Calculated properties

| Crystal | Case | Method | Remark | Mean cation Bader charge in cation plane 7 [e] | Mean cation Bader charge in cation plane 8 [e] |
|---|---|---|---|---|---|
| orthorhombic (Pca2_1) Hf0.5Zr0.5O2(001) ferroelectric capacitor with W(110) electrodes at zero bias | 8 cation planes thick, ordered alloy, bcc W strained to fit the film, single domain, polarization counted from cubic fluorite, with Ge in place of all the outermost cations at its top interface, polarized toward the top interface, planes counted from the interface that the polarization points away from | r2SCAN+rVV10 | not checked against measurements; an interface reacted | 2.67 | 1.48 |